Q: What does r2SCAN+rVV10 give for GePbC₂ (space group P-6m2) (remark: doubtful)?
A: The reciprocal of the direction-averaged inverse hole effective mass is 0.134 m_0.

Task: estimate the PBE result for TaMo2C3 (space group P-6m2) (+0.8% uniaxial strain along [0001]).
Answer: mean atomic volume 11 A^3/atom

Q: What does MACE-MPA-0 (machine-learned potential) give for Ba₂SrHf₃O₉ (space group P4/mmm)?
A: The compression modulus is 161 GPa.

Q: What does PBEsol give for LiCuZr₄Sb₆ (space group I-42m) (-2% uniaxial strain parallel to [110]) (remark: doubtful)?
A: The elastic strain energy is 1.753 meV per atom.

Task: estimate the LAK result for zircon-type GdVO₄ (+2% (110) biaxial strain).
Answer: reciprocal of the direction-averaged inverse hole effective mass 5.112 m_0 and largest local magnetic moment (spin contribution) 6.702 Bohr magnetons

Task: estimate the PET-MAD-S 1.6+D3(BJ) (machine-learned potential) result for CuBiAsCl (space group P3m1).
Answer: heat of formation -0.3 eV per atom

Task: estimate the SevenNet-0 (machine-learned potential) result for CdZnSi2O6 (space group C2/c).
Answer: mean atomic volume 12 A^3/atom

Q: What does PET-OMat-S (machine-learned potential) give for Sc₂CS (space group P3m1) (-1.5% (0001) biaxial strain)?
A: The mean atomic volume is 20 A^3/atom.

Q: What does PBEsol give for RhCo₇ (space group C2/m) (-1% uniaxial strain parallel to [001])?
A: The density of states within about 0.2 eV of the Fermi energy is 1.232 states/eV per atom, the electron spin polarization in an energy window around E_F is -58.74 %, the largest local magnetic moment (spin contribution) is 1.728 Bohr magnetons, the elastic strain energy is 1.061 meV per atom and the applied uniaxial stress (σ > 0 for tension) is -3.080 GPa.

Task: estimate the PBEsol result for ordered HgS₀.₅Te₀.₅ (space group P-4m2) (+0.5% uniaxial strain parallel to [001]).
Answer: lattice parameter a 4.386 Å, length of lattice vector c 6.215 Å, density 7.791 g/cm^3, average nearest-neighbor distance ⟨d_NN⟩ 2.643 Å, shortest bond length from Hg to its first coordination sphere 2.595 Å and first-shell Hg bond distance (max.) 2.787 Å

Q: What does PBE give for TiNbAl6 (space group Cmmm) (-1.5% uniaxial strain along [100], other dimensions held) (remark: without LO-TO splitting)?
A: The highest phonon wavenumber at q = 0 (without LO–TO splitting) is 397 cm-1.

Q: What does MACE-MPA-0 (machine-learned potential) give for LaYLu2O6 (space group P4/mmm)?
A: The mean atomic volume is 15 A^3/atom.

Q: What does r2SCAN give for Ti₄NbN₅ (space group I4/m) (-3% (001) biaxial strain)?
A: The mean atomic volume is 9 A^3/atom.

Q: What does revTPSS give for LaY₂NbO₇ (space group Cmcm)?
A: The calculated lowest direct band-gap energy E_dir is 3.156 eV.

Task: estimate the LDA result for ScIn₂N₃ (space group P3m1).
Answer: lowest Γ-point phonon frequency excluding acoustic modes (imaginary reported as negative) 73.02 cm-1

Q: What does SevenNet-l3i5 (machine-learned potential) give for TiMo₂SiC₄ (space group P3m1) (ordered, space group P3m1, 30% unlike pairs)?
A: The C44 is 11.53 GPa, the highest zone-center phonon frequency of the computed cell is 795.5 cm-1, the energy relative to the P3m1 ordering with 20% unlike pairs is 3.438 meV per atom, the polycrystalline Poisson's ratio ν (Hill average) is 0.428, the polycrystalline longitudinal sound velocity is 6.550 km s⁻¹ and the shear sound speed (polycrystalline) is 2.319 km s⁻¹.